First-principles data

| Compound | Symmetry | Theory | Theoretical band gap [eV] |
|---|---|---|---|
| IrMgH$_{3}$ | Cmcm, #63 | PBEsol | 0.00 |
| CaAgSb | Pnma | HSE06 | 0.39 |